AlMe2Cl adsorbed on the bare Mo(110) surface, adsorbed as the whole molecule, 0.89 per square nanometre by rev-vdW-DF2 (remark: at best metastable, as a reacted form is lower in r2SCAN+rVV10) -> shortest adsorbate–surface Al–Mo distance 2.72 Å